Simulation summary

| formula | space group | method | result |
|---|---|---|---|
| triclinic Li7Nb12O24 | P-1, #2 | r²SCAN | magnetic moment 0.05 μB/atom |
| monoclinic Pd6PtAu2 | C2/m, #12 | r²SCAN | bulk modulus 185 GPa |